Simulation summary

RPA@r²SCAN gives ordered In0.5Al0.5S (No. 8) an energy of formation of -1.06 eV per atom.
DFT-PBEsol predicts that Ni6Fe5Mn (No. 65) has an energy of formation of -0.03 eV per atom.
DFT-HSE06 predicts that NiPt4Fe4 (No. 139) (remark: doubtful: it includes the strain energy of another functional's geometry) has an energy of formation of -0.36 eV per atom.
DFT-PBEsol gives MgHgZn2Te4 (Aem2) an energy of formation of -0.42 eV per atom.
DFT-PBEsol gives In8Pd (No. 139) an energy of formation of -0.04 eV per atom.
DFT (LDA) predicts that SbIr7 (No. 225) (remark: doubtful: it includes the strain energy of another functional's geometry) has an energy of formation of 0.10 eV per atom.
DFT-HSE06 gives PdCu6Al7 (P2/m) an energy of formation of -0.31 eV per atom.
DFT-r2SCAN predicts that HgTlBr3 (No. 221) has an energy of formation of -0.75 eV per atom.
rVV10 predicts that C4H6O (No. 15) has an energy of formation of -0.24 eV per atom.
DFT-r2SCAN gives Ag3Au2 (No. 166) an energy of formation of -0.05 eV per atom.
DFT-r2SCAN gives PtCr7 (No. 139) (remark: doubtful) an energy of formation of -0.05 eV per atom.
PET-OMat-S (machine-learned potential) gives ordered CdTe0.75S0.25 (No. 221) an energy of formation of -0.28 eV per atom.